Simulation summary

NaZnSb [Pnma] was studied in the Wannier-Mott model (on r²SCAN's masses and permittivity), where its Wannier-Mott exciton radius equals 56.3 Å and its Wannier-Mott exciton binding energy equals 0.010 eV. CuGaTe2 [P-42c, tetragonal] was studied in the Wannier-Mott model (on r²SCAN's masses and permittivity), where its Wannier-Mott exciton radius equals 129.8 Å and its Wannier-Mott exciton binding energy equals 0.005 eV. ZnAl2Se4 [Fd-3m] was studied in the Wannier-Mott model (on r²SCAN's masses and permittivity), where its Wannier-Mott exciton radius equals 35.8 Å and its Wannier-Mott exciton binding energy equals 0.029 eV. ZnGeN2 [I-42d, tetragonal] was studied in the Wannier-Mott model (on r²SCAN's masses and permittivity), where its Wannier-Mott exciton radius equals 22.4 Å and its Wannier-Mott exciton binding energy equals 0.057 eV. Within the Wannier-Mott model (on r²SCAN's masses and permittivity), Li3IrH4 [Cmcm, orthorhombic] is found to have a Wannier-Mott exciton radius of 35.6 Å and a Wannier-Mott exciton binding energy of 0.018 eV. Within the Wannier-Mott model (on r²SCAN's masses and permittivity), hexagonal Li3P [P63/mmc] is found to have a Wannier-Mott exciton radius of 9.6 Å and a Wannier-Mott exciton binding energy of 0.123 eV. Within the Wannier-Mott model (on r²SCAN's masses and permittivity), Ge2SeS [R3m] is found to have a Wannier-Mott exciton radius of 126.2 Å and a Wannier-Mott exciton binding energy of 0.002 eV. Within the Wannier-Mott model (on r²SCAN's masses and permittivity), Nb2VN5 [Cmcm, orthorhombic] is found to have a Wannier-Mott exciton radius of 31.2 Å and a Wannier-Mott exciton binding energy of 0.015 eV. InCl [Cmcm, orthorhombic] was studied in the Wannier-Mott model (on r²SCAN's masses and permittivity), where its Wannier-Mott exciton radius equals 14.6 Å and its Wannier-Mott exciton binding energy equals 0.078 eV. Within the Wannier-Mott model (on r²SCAN's masses and permittivity), CsSn2Br5 [I4/mcm] is found to have a Wannier-Mott exciton radius of 5.3 Å and a Wannier-Mott exciton binding energy of 0.296 eV. Within the Wannier-Mott model (on r²SCAN's masses and permittivity), NaInTe2 [I4/mcm] is found to have a Wannier-Mott exciton radius of 24.5 Å and a Wannier-Mott exciton binding energy of 0.036 eV. Zn2SnTe4 [I-4] was studied in the Wannier-Mott model (on r²SCAN's masses and permittivity), where its Wannier-Mott exciton radius equals 59.7 Å and its Wannier-Mott exciton binding energy equals 0.013 eV. Within the Wannier-Mott model (on r²SCAN's masses and permittivity), spinel CdSc2Se4 is found to have a Wannier-Mott exciton radius of 29.2 Å and a Wannier-Mott exciton binding energy of 0.032 eV. Within the Wannier-Mott model (on r²SCAN's masses and permittivity), NaMgSb [P4/nmm, tetragonal] is found to have a Wannier-Mott exciton radius of 22.2 Å and a Wannier-Mott exciton binding energy of 0.043 eV. KSnSiH [P3m1] was studied in the Wannier-Mott model (on r²SCAN's masses and permittivity), where its Wannier-Mott exciton radius equals 54.3 Å and its Wannier-Mott exciton binding energy equals 0.016 eV. Cu2CdGeS4 [P-42c, tetragonal] was studied in the Wannier-Mott model (on r²SCAN's masses and permittivity), where its Wannier-Mott exciton radius equals 42.9 Å and its Wannier-Mott exciton binding energy equals 0.020 eV. Within the Wannier-Mott model (on r²SCAN's masses and permittivity), chalcopyrite CuAlS2 [I-42d, tetragonal] is found to have a Wannier-Mott exciton radius of 14.2 Å and a Wannier-Mott exciton binding energy of 0.085 eV. Within the Wannier-Mott model (on r²SCAN's masses and permittivity), Zn2In2N3F [P-4m2, tetragonal] is found to have a Wannier-Mott exciton radius of 60.6 Å and a Wannier-Mott exciton binding energy of 0.017 eV. Within the Wannier-Mott model (on r²SCAN's masses and permittivity), Cd3PCl3 [P-3m1, trigonal] is found to have a Wannier-Mott exciton radius of 10.3 Å and a Wannier-Mott exciton binding energy of 0.156 eV. Within the Wannier-Mott model (on r²SCAN's masses and permittivity), Li2MgSnTe4 [I-4, tetragonal] is found to have a Wannier-Mott exciton radius of 14.9 Å and a Wannier-Mott exciton binding energy of 0.080 eV. TiNF [I41md, tetragonal] was studied in the Wannier-Mott model (on r²SCAN's masses and permittivity), where its Wannier-Mott exciton radius equals 6.2 Å and its Wannier-Mott exciton binding energy equals 0.197 eV. tetragonal Na3SbS4 [P-421c, tetragonal] was studied in the Wannier-Mott model (on r²SCAN's masses and permittivity), where its Wannier-Mott exciton radius equals 5.9 Å and its Wannier-Mott exciton binding energy equals 0.277 eV. HgCdBr4 [I-4, tetragonal] was studied in the Wannier-Mott model (on r²SCAN's masses and permittivity), where its Wannier-Mott exciton radius equals 8.8 Å and its Wannier-Mott exciton binding energy equals 0.208 eV. beta-Mg3As2 [P-3m1, trigonal] was studied in the Wannier-Mott model (on r²SCAN's masses and permittivity), where its Wannier-Mott exciton radius equals 56.2 Å and its Wannier-Mott exciton binding energy equals 0.014 eV. Ba2CuSbF2 [P63/mmc, hexagonal] was studied in the Wannier-Mott model (on r²SCAN's masses and permittivity), where its Wannier-Mott exciton radius equals 18.5 Å and its Wannier-Mott exciton binding energy equals 0.061 eV. Within the Wannier-Mott model (on r²SCAN's masses and permittivity), Hg2WO4 [P2/c, monoclinic] is found to have a Wannier-Mott exciton radius of 6.0 Å and a Wannier-Mott exciton binding energy of 0.274 eV. Within the Wannier-Mott model (on r²SCAN's masses and permittivity), Li3CuZn2Te3Se [Cmc21, orthorhombic] is found to have a Wannier-Mott exciton radius of 32.5 Å and a Wannier-Mott exciton binding energy of 0.031 eV. RbNaTe [Pnma, orthorhombic] was studied in the Wannier-Mott model (on r²SCAN's masses and permittivity), where its Wannier-Mott exciton radius equals 12.1 Å and its Wannier-Mott exciton binding energy equals 0.147 eV. Ca3PCl3 [Pm-3m, cubic] was studied in the Wannier-Mott model (on r²SCAN's masses and permittivity), where its Wannier-Mott exciton radius equals 9.3 Å and its Wannier-Mott exciton binding energy equals 0.189 eV. InGa2S3 [Cm, monoclinic] was studied in the Wannier-Mott model (on r²SCAN's masses and permittivity), where its Wannier-Mott exciton radius equals 13.0 Å and its Wannier-Mott exciton binding energy equals 0.111 eV. Within the Wannier-Mott model (on r²SCAN's masses and permittivity), Ca2CSb [I4/mmm, tetragonal] is found to have a Wannier-Mott exciton radius of 8.6 Å and a Wannier-Mott exciton binding energy of 0.087 eV. Cu2SbAsS4 [P21/c, monoclinic] was studied in the Wannier-Mott model (on r²SCAN's masses and permittivity), where its Wannier-Mott exciton radius equals 21.8 Å and its Wannier-Mott exciton binding energy equals 0.028 eV.